Computed values

When an Y adatom on Fe(100) is calculated with RPBE, the d_min(adatom–Fe) at the saddle point of the lowest-energy hopping path is 2.52 Å, the height above the topmost atom of the clean surface at the saddle point of the lowest-barrier hop is 1.68 Å, the atoms-in-molecules (AIM) charge at the saddle point of the minimum-barrier hop is 1.12 e and the magnitude of the adatom's Hirshfeld spin moment at the transition state of the lowest-barrier hop is 0.27 Bohr magnetons.